At the WC level, tetragonal LaAgF4 (P4/mmm, #123) (remark: without LO-TO splitting) shows a highest zone-center phonon of 374 cm-1. According to HSE06, tetragonal NbMoRhAl (P4mm, #99) has a density of states within about 0.2 eV of the Fermi level of 0.721 states/eV per atom and a mean Fermi velocity of 3.379 10⁵ m/s. According to r2SCAN+D4, monoclinic MgCd2HgS2Se2 (Pm, #6) has an electron effective mass of 0.14 m_e. At the CAM-B3LYP level, rhombohedral La2TiInO6 (R-3, #148) shows a volume of 13.3 Å³/atom. According to B1WC, tetragonal ordered Sr0.75Ca0.25Br2 (I4/mmm, #139) (uniaxially strained by +3% along [001]) has a calculated smallest direct gap of 5.054 eV. According to r2SCAN, rhombohedral KTaF6 (R-3m, #166) has a hole mass (harmonic mean over directions) of 3.607 m_e and an energy relative to the R-3 structure of -7.45 meV/atom. At the LDA+SOC level, trigonal HfNbSe3Te (P3m1, #156) shows a density of states within about 0.2 eV of the Fermi level of 0.555 states/eV per atom. According to vdW-DF3-opt1, AgCu (Pmma) has a volume of 14.2 Å³/atom.